First-principles data

monoclinic ZrO2 [P21/c], molybdenum interstitial defect (Mo_i) by HSE06 -> distance from the Mo atom to its nearest neighbour, O (charge 0) 2.10 Å
MgAl2O4 spinel, molybdenum replacing magnesium (MoMg) by DD-RSH-CAM -> distance from the Mo atom to its nearest neighbour, O (charge +4) 1.73 Å, displacement of the Mo atom from the lattice site (charge +4) 0.00 Å, distance from the Mo atom to its nearest neighbour, O (charge +3) 1.81 Å, displacement of the Mo atom from the lattice site (charge +3) 0.01 Å, distance from the Mo atom to its nearest neighbour, O (charge +2) 1.89 Å, displacement of the Mo atom from the lattice site (charge +2) 0.00 Å
Pb2ZrTiO6 [R3m], molybdenum replacing zirconium (MoZr) by r2SCAN -> distance from the Mo atom to its nearest neighbour, O (charge +2) 1.80 Å, displacement of the Mo atom from the lattice site (charge +2) 0.02 Å, distance from the Mo atom to its nearest neighbour, O (charge +1) 1.77 Å, displacement of the Mo atom from the lattice site (charge +1) 0.04 Å, distance from the Mo atom to its nearest neighbour, O (charge 0) 1.91 Å, displacement of the Mo atom from the lattice site (charge 0) 0.08 Å